First-principles data

bare (101)-oriented anatase TiO2 substrate, ordered monolayer of the sulfonic acid C10H5F17O3S (R-SO3H → RSO3* + H*, R = 1H,1H,2H,2H-perfluorodecyl, H* on a surface anion), 2.58 molecules per nm², 1 per cell | rev-vdW-DF2 (remark: this kind of calculation missed its lab check) | height of the monolayer's topmost atom above that of the uncoated surface, excluding hydrogen atoms 11.3 Å
clean Rh(111), ordered monolayer of the phosphonic acid C11H25O4P (R-PO(OH)2 → RPO3H* + ½ H2, R = 11-hydroxyundecyl), 3.22 molecules per nm², 1 per cell | rev-vdW-DF2 (remark: this kind of calculation missed its lab check) | height of the monolayer's topmost atom above that of the uncoated surface, excluding hydrogen atoms 12.0 Å
pristine (110) face of RuO2, ordered monolayer of the thiol C4H10S (R-SH → RS* + H*, R = butyl, H* on a surface anion), 2.55 molecules per nm², 1 per cell | rev-vdW-DF2 (remark: this kind of calculation missed its lab check; r2SCAN+rVV10's magnetism here may be an artefact; without spin, though the layer may be magnetic) | height of the monolayer's topmost atom above that of the uncoated surface, excluding hydrogen atoms 3.1 Å
bare Ru(0001), ordered monolayer of the phosphonic acid C10H6F17O3P (R-PO(OH)2 → RPO3H* + ½ H2, R = 1H,1H,2H,2H-perfluorodecyl), 3.17 molecules per nm², 2 per cell | rev-vdW-DF2 (remark: this kind of calculation missed its lab check) | height of the monolayer's topmost atom above that of the uncoated surface, excluding hydrogen atoms 14.7 Å
α-Al2O3 (surface orientation (0001), no adsorbates), ordered monolayer of the carboxylic acid C8H8O2 (R-COOH → RCOO* + H*, R = benzyl, H* on a surface anion), 3.41 molecules per nm², 2 per cell | rev-vdW-DF2 (remark: this kind of calculation missed its lab check) | height of the monolayer's topmost atom above that of the uncoated surface, excluding hydrogen atoms 5.8 Å
clean Ta(110), ordered monolayer of the carboxylic acid C8H8O2 (R-COOH → RCOO* + ½ H2, R = benzyl), 4.35 molecules per nm², 2 per cell | rev-vdW-DF2 (remark: this kind of calculation missed its lab check; a carboxylate has bent over, and binds through its carbon too) | height of the monolayer's topmost atom above that of the uncoated surface, excluding hydrogen atoms 6.8 Å
clean Pd(111), ordered monolayer of the thiol C6H6S (R-SH → RS* + ½ H2, R = phenyl), 4.36 molecules per nm², 2 per cell | rev-vdW-DF2 (remark: this kind of calculation missed its lab check; r2SCAN+rVV10's magnetism here may be an artefact) | height of the monolayer's topmost atom above that of the uncoated surface, excluding hydrogen atoms 5.5 Å
4H-SiC(0001), with one OH on each top Si atom, ordered monolayer of the aminosilane C15H35NOSi (O-H* + R-SiMe2(NMe2) → O-SiMe2R* + HNMe2, R = 11-hydroxyundecyl), 2.04 molecules per nm², 1 per cell | rev-vdW-DF2 (remark: this kind of calculation missed its lab check; on the hexagonally stacked one of this polytype's two terraces; the reference surface relaxed to a lower form) | height of the monolayer's topmost atom above that of the uncoated surface, excluding hydrogen atoms 8.1 Å
clean Ag(111), ordered monolayer of the carboxylic acid C12H25NO2 (R-COOH → RCOO* + ½ H2, R = 11-aminoundecyl), 3.97 molecules per nm², 2 per cell | rev-vdW-DF2 (remark: this kind of calculation missed its lab check) | height of the monolayer's topmost atom above that of the uncoated surface, excluding hydrogen atoms 12.3 Å
clean β-Ga2O3 (010) surface, ordered monolayer of the sulfonic acid C10H5F17O3S (R-SO3H → RSO3* + H*, R = 1H,1H,2H,2H-perfluorodecyl, H* on a surface anion), 2.91 molecules per nm², 2 per cell | rev-vdW-DF2 (remark: this kind of calculation missed its lab check) | height of the monolayer's topmost atom above that of the uncoated surface, excluding hydrogen atoms 13.0 Å
pristine (100) face of TiC, ordered monolayer of the carboxylic acid C9H18O2 (R-COOH → RCOO* + ½ H2, R = octyl), 4.29 molecules per nm², 2 per cell | rev-vdW-DF2 (remark: this kind of calculation missed its lab check) | height of the monolayer's topmost atom above that of the uncoated surface, excluding hydrogen atoms 10.8 Å
pristine (110) face of NiAl, ordered monolayer of the phosphonic acid C18H39O3P (R-PO(OH)2 → RPO3* + H2, R = octadecyl), 4.33 molecules per nm², 1 per cell | rev-vdW-DF2 (remark: this kind of calculation missed its lab check) | height of the monolayer's topmost atom above that of the uncoated surface, excluding hydrogen atoms 20.1 Å